First-principles data

low-density non-crystalline InGaZnO₄ (mass density 4.75 g/cm³), O atom (neighbours Zn at 1.90 Å (which has 4 O), In at 2.05 Å (4 O), In at 2.10 Å (5 O); 2.63 Å from the defect) at interstitial H (charge 0; as H on metal; nearest metals In at 1.8 Å, Ga at 3.0 Å, Ga at 3.6 Å, Zn at 3.6 Å and Zn at 4.3 Å); DFT-r2SCAN (remark: a learned potential made the glass; the structure isn't a minimum in HSE06; this form is never the stable one in HSE06); isotropic ¹⁷O hyperfine coupling -29.2 MHz; principal ¹⁷O hyperfine value (smallest in size) -0.6 MHz; principal ¹⁷O hyperfine value (middle in size) -1.5 MHz; principal ¹⁷O hyperfine value (largest in size) -85.6 MHz